Relaxed structures from a DFT study of interstitial Ge at the Lomer edge dislocation in Si (Fd-3m)

They can include metastable forms and reference structures, such as a clean host or a free molecule. Learned potentials proposed many of the starting structures, and made any amorphous part.

The defect in the dipole's cell (GeSi560, charge -2), relaxed in r2SCAN:
561
Lattice="19.118 -19.3038 -1.9265 19.1181 19.3038 1.9234 0 0 15.3992" pbc="T T T"
Si 19.222 -17.237 0.002
Si 21.235 -15.86 -0.001
Si 17.446 -15.787 0.023
Si 15.894 -11.681 -0.002
Si 19.637 -11.728 0
Si 23.471 -11.732 -0.002
Si 12.124 -11.565 -0.003
Si 25.446 -10.37 -0.001
Si 14.046 -10.298 -0.002
Si 17.782 -10.319 -0.002
Si 21.556 -10.339 -0.002
Si 8.273 -6.478 -0.001
Si 12.111 -6.476 -0.001
Si 15.818 -6.312 -0.001
Si 19.514 -6.199 0
Si 23.363 -6.181 0.005
Si 27.288 -6.082 0.027
Si 31.249 -6.022 -0.014
Si 10.192 -5.241 -0.001
Si 6.492 -5.027 -0.001
Si 13.892 -5.024 -0.001
Si 17.565 -4.815 -0.002
Si 21.368 -4.805 -0.002
Si 25.235 -4.751 0.001
Si 33.336 -4.733 -0.002
Si 29.22 -4.643 0.043
Si 9.009 -1.246 -0.001
Si 11.389 -1.243 0
Si 5.429 -0.763 0.001
Si 14.972 -0.761 -0.001
Si 1.573 -0.699 0.002
Si 18.829 -0.708 0.001
Si 22.686 -0.67 0.001
Si 26.608 -0.566 -0.011
Si 35.956 -0.648 0.002
Si 32.195 -0.412 0.06
Si 18.86 -18.586 1.922
Si 21.407 -14.489 1.925
Si 17.612 -14.45 1.942
Si 19.555 -13.083 1.932
Si 23.405 -13.133 1.924
Si 15.83 -12.989 1.927
Si 10.191 -9.019 1.923
Si 14.044 -9.014 1.924
Si 17.778 -8.983 1.924
Si 21.546 -8.954 1.925
Si 25.428 -8.952 1.936
Si 29.303 -8.916 1.922
Si 8.261 -7.754 1.924
Si 12.121 -7.751 1.924
Si 15.887 -7.625 1.924
Si 19.62 -7.564 1.924
Si 23.458 -7.575 1.928
Si 27.34 -7.508 1.94
Si 10.197 -3.994 1.924
Si 6.588 -3.725 1.924
Si 13.807 -3.721 1.924
Si 17.385 -3.458 1.923
Si 21.202 -3.434 1.922
Si 25.142 -3.344 1.92
Si 33.477 -3.332 1.919
Si 29.305 -3.092 1.895
Si 8.509 -2.479 1.924
Si 11.885 -2.478 1.925
Si 4.995 -2.098 1.924
Si 15.403 -2.096 1.923
Si 19.193 -2.052 1.923
Si 23.044 -2.023 1.922
Si 35.586 -2.008 1.918
Si 27.039 -1.899 1.914
Si 31.607 -1.865 1.885
Si 7.952 1.899 1.925
Si 12.447 1.9 1.925
Si 3.957 2.029 1.926
Si 16.437 2.03 1.925
Si 20.29 2.059 1.925
Si 24.083 2.1 1.924
Si 27.622 2.442 1.904
Si 31.018 2.459 1.905
Si 10.201 3.117 1.925
Si 6.059 3.348 1.925
Si 14.34 3.35 1.925
Si 18.281 3.441 1.925
Si 22.104 3.461 1.926
Si 25.704 3.702 1.921
Si 32.931 3.724 1.928
Si 29.316 3.962 1.915
Si 8.258 7.489 1.925
Si 12.127 7.493 1.924
Si 16.03 7.577 1.924
Si 19.873 7.564 1.923
Si 23.614 7.61 1.919
Si 27.38 7.733 1.92
Si 10.191 8.935 1.924
Si 14.053 8.944 1.924
Si 17.951 8.96 1.924
Si 21.725 8.976 1.921
Si 25.457 8.999 1.921
Si 29.31 9.003 1.921
Si 23.683 12.989 1.923
Si 16.109 13.143 1.925
Si 19.978 13.109 1.924
Si 18.12 14.506 1.921
Si 21.934 14.487 1.923
Si 34.602 2.176 1.97
Si 19.208 -17.243 3.847
Si 21.224 -15.864 3.846
Si 17.405 -15.828 3.846
Si 15.894 -11.675 3.849
Si 19.645 -11.717 3.849
Si 12.119 -11.564 3.848
Si 14.043 -10.298 3.849
Si 17.784 -10.315 3.849
Si 8.274 -6.478 3.849
Si 12.115 -6.475 3.849
Si 15.826 -6.31 3.849
Si 19.529 -6.195 3.847
Si 23.392 -6.167 3.847
Si 27.346 -6.03 3.842
Si 31.27 -6.022 3.843
Si 10.194 -5.241 3.849
Si 6.493 -5.027 3.849
Si 13.897 -5.024 3.849
Si 17.577 -4.814 3.847
Si 21.391 -4.804 3.847
Si 25.281 -4.739 3.845
Si 33.339 -4.731 3.844
Si 29.312 -4.552 3.833
Si 9.008 -1.245 3.849
Si 11.39 -1.242 3.849
Si 5.419 -0.765 3.85
Si 14.98 -0.763 3.848
Si 1.55 -0.704 3.849
Si 18.842 -0.71 3.848
Si 22.711 -0.673 3.847
Si 35.914 -0.658 3.846
Si 26.656 -0.551 3.843
Si 31.976 -0.537 3.836
Si 7.554 0.547 3.849
Si 12.845 0.55 3.849
Si 3.615 0.672 3.849
Si 16.782 0.678 3.849
Si 20.649 0.714 3.848
Si 24.518 0.764 3.846
Si 34.117 0.787 3.846
Si 28.125 1.233 3.842
Si 30.511 1.245 3.84
Si 10.198 4.58 3.849
Si 6.18 4.746 3.85
Si 14.213 4.748 3.85
Si 18.102 4.811 3.849
Si 21.916 4.816 3.85
Si 25.607 5.008 3.844
Si 33.02 5.027 3.848
Si 29.311 5.219 3.837
Si 8.239 6.043 3.85
Si 12.156 6.047 3.85
Si 16.105 6.176 3.85
Si 19.967 6.198 3.85
Si 23.678 6.299 3.847
Si 27.391 6.457 3.845
Si 31.227 6.465 3.846
Si 21.724 10.314 3.847
Si 25.457 10.284 3.848
Si 14.049 10.382 3.848
Si 17.952 10.35 3.849
Si 16.037 11.74 3.849
Si 19.881 11.739 3.848
Si 23.615 11.674 3.848
Si 12.124 11.837 3.842
Si 22.126 15.844 3.848
Si 18.303 15.874 3.848
Si 20.322 17.256 3.847
Si 23.47 -11.736 3.852
Si 25.444 -10.377 3.856
Si 21.562 -10.335 3.85
Si 18.86 -18.586 5.772
Si 17.609 -14.453 5.753
Si 21.403 -14.495 5.77
Si 19.552 -13.087 5.762
Si 23.399 -13.142 5.77
Si 15.829 -12.99 5.769
Si 10.192 -9.019 5.774
Si 14.047 -9.013 5.773
Si 17.783 -8.981 5.774
Si 21.556 -8.947 5.773
Si 25.45 -8.929 5.772
Si 29.311 -8.913 5.772
Si 8.261 -7.753 5.774
Si 12.123 -7.75 5.774
Si 15.89 -7.624 5.773
Si 19.627 -7.561 5.772
Si 23.471 -7.565 5.772
Si 27.375 -7.47 5.771
Si 10.197 -3.993 5.774
Si 6.587 -3.724 5.774
Si 13.809 -3.72 5.773
Si 17.39 -3.458 5.772
Si 21.211 -3.434 5.771
Si 25.156 -3.342 5.771
Si 33.466 -3.335 5.772
Si 29.311 -3.105 5.771
Si 8.508 -2.479 5.773
Si 11.886 -2.478 5.774
Si 4.992 -2.099 5.774
Si 15.406 -2.097 5.772
Si 19.2 -2.054 5.773
Si 23.054 -2.024 5.772
Si 35.574 -2.013 5.771
Si 27.052 -1.895 5.771
Si 31.576 -1.882 5.772
Si 7.949 1.898 5.773
Si 12.449 1.899 5.774
Si 3.949 2.025 5.773
Si 16.44 2.029 5.773
Si 20.295 2.057 5.772
Si 24.093 2.095 5.772
Si 34.536 2.113 5.77
Si 27.627 2.463 5.771
Si 31.004 2.469 5.771
Si 10.201 3.115 5.773
Si 6.054 3.345 5.773
Si 14.342 3.349 5.774
Si 18.285 3.44 5.774
Si 22.109 3.458 5.773
Si 25.702 3.707 5.771
Si 32.924 3.722 5.771
Si 29.313 3.983 5.771
Si 8.261 7.489 5.775
Si 12.128 7.493 5.774
Si 16.029 7.578 5.774
Si 19.871 7.565 5.774
Si 23.611 7.613 5.772
Si 27.38 7.732 5.772
Si 10.195 8.938 5.774
Si 14.054 8.946 5.773
Si 17.951 8.96 5.774
Si 21.723 8.978 5.773
Si 25.457 8.998 5.773
Si 29.307 9.005 5.772
Si 23.683 12.989 5.773
Si 16.111 13.143 5.773
Si 19.978 13.108 5.773
Si 18.117 14.501 5.772
Si 21.932 14.486 5.773
Si 19.221 -17.238 7.694
Si 21.233 -15.863 7.696
Si 17.445 -15.789 7.672
Si 15.893 -11.682 7.697
Si 19.635 -11.731 7.692
Si 23.468 -11.738 7.689
Si 12.124 -11.566 7.699
Si 25.442 -10.379 7.686
Si 14.046 -10.299 7.697
Si 17.781 -10.32 7.696
Si 21.555 -10.344 7.691
Si 8.274 -6.477 7.699
Si 12.115 -6.474 7.698
Si 15.825 -6.31 7.698
Si 19.529 -6.194 7.696
Si 23.392 -6.167 7.696
Si 27.346 -6.03 7.7
Si 31.27 -6.022 7.701
Si 10.194 -5.24 7.699
Si 6.492 -5.027 7.698
Si 13.897 -5.023 7.698
Si 17.577 -4.814 7.697
Si 21.391 -4.804 7.697
Si 25.281 -4.739 7.697
Si 33.339 -4.731 7.7
Si 29.312 -4.553 7.71
Si 9.008 -1.245 7.697
Si 11.39 -1.242 7.699
Si 5.419 -0.765 7.698
Si 14.98 -0.763 7.697
Si 1.55 -0.704 7.698
Si 18.842 -0.71 7.696
Si 22.711 -0.673 7.696
Si 35.914 -0.659 7.696
Si 26.656 -0.551 7.7
Si 31.976 -0.537 7.707
Si 7.554 0.547 7.698
Si 12.846 0.55 7.698
Si 3.614 0.672 7.698
Si 16.782 0.678 7.698
Si 20.649 0.715 7.697
Si 24.518 0.764 7.698
Si 34.117 0.787 7.696
Si 28.125 1.233 7.699
Si 30.511 1.246 7.703
Si 10.199 4.579 7.698
Si 6.18 4.744 7.697
Si 14.214 4.748 7.698
Si 18.102 4.81 7.697
Si 21.916 4.815 7.696
Si 25.606 5.008 7.699
Si 33.018 5.026 7.694
Si 29.31 5.219 7.705
Si 8.24 6.041 7.697
Si 12.157 6.047 7.698
Si 16.105 6.176 7.698
Si 19.968 6.197 7.697
Si 23.678 6.298 7.697
Si 27.391 6.457 7.698
Si 31.227 6.464 7.697
Si 21.724 10.314 7.699
Si 25.457 10.284 7.697
Si 14.053 10.381 7.699
Si 17.952 10.351 7.699
Si 16.036 11.742 7.699
Si 19.88 11.739 7.699
Si 23.615 11.674 7.697
Si 12.129 11.837 7.698
Si 22.122 15.844 7.698
Si 18.296 15.873 7.698
Si 20.315 17.254 7.697
Si 18.885 -18.582 9.621
Si 17.605 -14.461 9.617
Si 21.407 -14.49 9.62
Si 19.55 -13.091 9.619
Si 23.404 -13.134 9.619
Si 15.828 -12.994 9.622
Si 10.192 -9.02 9.623
Si 14.046 -9.015 9.622
Si 17.778 -8.986 9.62
Si 21.544 -8.958 9.615
Si 25.427 -8.954 9.606
Si 29.302 -8.917 9.621
Si 8.261 -7.754 9.623
Si 12.122 -7.752 9.622
Si 15.887 -7.626 9.621
Si 19.62 -7.565 9.618
Si 23.456 -7.578 9.613
Si 27.339 -7.509 9.602
Si 10.197 -3.993 9.623
Si 6.588 -3.724 9.623
Si 13.807 -3.721 9.622
Si 17.385 -3.458 9.621
Si 21.202 -3.434 9.62
Si 25.142 -3.344 9.621
Si 33.477 -3.332 9.625
Si 29.305 -3.092 9.648
Si 8.509 -2.478 9.622
Si 11.885 -2.478 9.623
Si 4.995 -2.098 9.624
Si 15.403 -2.096 9.622
Si 19.193 -2.052 9.622
Si 23.044 -2.023 9.621
Si 35.585 -2.009 9.624
Si 27.039 -1.899 9.628
Si 7.952 1.898 9.622
Si 12.448 1.9 9.622
Si 3.957 2.027 9.621
Si 16.437 2.03 9.621
Si 20.289 2.059 9.62
Si 24.083 2.1 9.62
Si 34.601 2.174 9.572
Si 27.621 2.442 9.637
Si 31.018 2.459 9.638
Si 10.202 3.116 9.622
Si 6.059 3.347 9.622
Si 14.341 3.35 9.623
Si 18.281 3.441 9.622
Si 22.103 3.46 9.62
Si 25.704 3.702 9.622
Si 32.931 3.724 9.614
Si 29.315 3.962 9.627
Si 8.26 7.488 9.621
Si 12.128 7.493 9.623
Si 16.03 7.577 9.623
Si 19.873 7.563 9.623
Si 23.614 7.609 9.625
Si 27.38 7.733 9.624
Si 10.194 8.937 9.623
Si 14.054 8.945 9.624
Si 17.952 8.959 9.623
Si 21.725 8.976 9.623
Si 25.457 8.999 9.623
Si 29.309 9.002 9.622
Si 23.683 12.989 9.622
Si 16.111 13.144 9.624
Si 19.978 13.109 9.623
Si 18.116 14.502 9.624
Si 21.932 14.486 9.623
Si 31.606 -1.865 9.658
Si 19.224 -17.237 11.547
Si 21.235 -15.859 11.547
Si 17.432 -15.806 11.547
Si 15.894 -11.682 11.547
Si 19.638 -11.729 11.546
Si 23.471 -11.733 11.545
Si 12.125 -11.567 11.547
Si 25.446 -10.37 11.544
Si 14.046 -10.299 11.547
Si 17.782 -10.319 11.547
Si 21.556 -10.34 11.545
Si 8.273 -6.478 11.548
Si 12.112 -6.476 11.547
Si 15.819 -6.312 11.546
Si 19.514 -6.2 11.543
Si 23.363 -6.182 11.535
Si 27.287 -6.083 11.514
Si 10.192 -5.241 11.548
Si 6.492 -5.026 11.548
Si 13.892 -5.024 11.547
Si 17.566 -4.815 11.546
Si 21.368 -4.806 11.544
Si 25.234 -4.752 11.54
Si 33.336 -4.733 11.546
Si 29.22 -4.644 11.498
Si 9.009 -1.246 11.547
Si 11.389 -1.243 11.548
Si 5.429 -0.763 11.548
Si 14.972 -0.761 11.546
Si 1.572 -0.7 11.546
Si 18.828 -0.708 11.544
Si 22.686 -0.669 11.542
Si 35.955 -0.649 11.54
Si 32.193 -0.412 11.484
Si 7.559 0.548 11.548
Si 12.842 0.552 11.547
Si 3.628 0.675 11.547
Si 16.774 0.68 11.546
Si 20.636 0.716 11.544
Si 24.499 0.766 11.541
Si 34.236 0.883 11.486
Si 28.14 1.175 11.55
Si 10.198 4.58 11.547
Si 6.181 4.745 11.547
Si 14.213 4.748 11.548
Si 18.103 4.81 11.548
Si 21.918 4.813 11.548
Si 33.021 5.016 11.546
Si 29.314 5.218 11.547
Si 8.239 6.043 11.547
Si 12.156 6.047 11.548
Si 16.105 6.175 11.549
Si 19.969 6.196 11.548
Si 27.393 6.454 11.548
Si 31.232 6.46 11.546
Si 17.952 10.35 11.548
Si 21.724 10.315 11.547
Si 25.457 10.285 11.547
Si 14.049 10.381 11.549
Si 16.037 11.739 11.548
Si 19.88 11.739 11.548
Si 23.615 11.675 11.547
Si 22.126 15.844 11.547
Si 18.303 15.875 11.548
Si 20.321 17.256 11.548
Si 31.249 -6.022 11.557
Si 26.609 -0.566 11.553
Si 30.523 1.19 11.56
Si 25.614 4.999 11.552
Si 23.684 6.292 11.55
Si 12.123 11.836 11.554
Si 18.886 -18.581 13.473
Si 17.606 -14.46 13.477
Si 21.407 -14.49 13.473
Si 19.55 -13.09 13.474
Si 23.404 -13.133 13.472
Si 15.828 -12.994 13.472
Si 10.192 -9.019 13.472
Si 14.047 -9.014 13.472
Si 17.779 -8.984 13.472
Si 21.548 -8.953 13.471
Si 25.437 -8.938 13.471
Si 29.3 -8.919 13.471
Si 8.261 -7.753 13.473
Si 12.122 -7.751 13.472
Si 15.888 -7.624 13.472
Si 19.622 -7.562 13.471
Si 23.46 -7.569 13.471
Si 27.355 -7.488 13.471
Si 10.194 -3.995 13.473
Si 6.595 -3.726 13.473
Si 13.794 -3.724 13.473
Si 17.349 -3.462 13.471
Si 21.115 -3.445 13.471
Si 24.924 -3.382 13.47
Si 33.617 -3.361 13.471
Ge 28.806 -3.297 13.47
Si 8.511 -2.478 13.473
Si 11.878 -2.479 13.473
Si 5.008 -2.097 13.474
Si 15.382 -2.096 13.472
Si 19.143 -2.053 13.472
Si 22.923 -2.029 13.471
Si 26.744 -1.965 13.471
Si 35.657 -2.009 13.471
Si 32.099 -1.619 13.472
Si 29.844 -1.189 13.472
Si 7.953 1.899 13.473
Si 12.448 1.9 13.473
Si 3.958 2.029 13.473
Si 16.438 2.03 13.473
Si 20.293 2.057 13.472
Si 24.089 2.095 13.472
Si 34.586 2.15 13.471
Si 27.651 2.427 13.471
Si 31.01 2.452 13.471
Si 10.202 3.117 13.473
Si 6.059 3.348 13.473
Si 14.341 3.35 13.474
Si 18.283 3.439 13.473
Si 22.108 3.458 13.473
Si 25.723 3.682 13.472
Si 32.929 3.711 13.471
Si 29.321 3.968 13.471
Si 8.258 7.488 13.472
Si 12.126 7.492 13.473
Si 16.029 7.577 13.473
Si 19.873 7.563 13.473
Si 23.613 7.611 13.472
Si 27.381 7.733 13.472
Si 10.191 8.935 13.472
Si 14.053 8.944 13.473
Si 17.951 8.96 13.474
Si 21.724 8.977 13.472
Si 25.457 8.999 13.472
Si 29.311 9.002 13.471
Si 23.683 12.989 13.471
Si 16.109 13.143 13.472
Si 19.978 13.109 13.472
Si 18.12 14.506 13.475
Si 21.934 14.487 13.473
Si 7.559 0.548 15.399
Si 12.842 0.552 15.399
Si 3.628 0.676 15.4
Si 16.774 0.68 15.399
Si 20.637 0.716 15.4
Si 24.499 0.766 15.403
Si 28.141 1.174 15.391
Si 30.523 1.189 15.381
Si 10.198 4.58 15.398
Si 6.18 4.746 15.398
Si 14.213 4.748 15.399
Si 18.103 4.81 15.398
Si 21.919 4.813 15.398
Si 25.614 4.999 15.391
Si 33.021 5.016 15.396
Si 29.314 5.218 15.395
Si 8.238 6.043 15.398
Si 12.156 6.047 15.399
Si 16.105 6.175 15.399
Si 19.969 6.196 15.398
Si 23.684 6.293 15.394
Si 27.393 6.454 15.395
Si 31.232 6.46 15.396
Si 21.723 10.316 15.397
Si 25.457 10.285 15.396
Si 14.049 10.381 15.398
Si 17.951 10.352 15.398
Si 16.034 11.742 15.398
Si 19.879 11.741 15.397
Si 23.614 11.676 15.396
Si 12.119 11.827 15.398
Si 22.148 15.843 15.398
Si 18.359 15.879 15.397
Si 20.356 17.261 15.397
Si 34.237 0.884 15.456
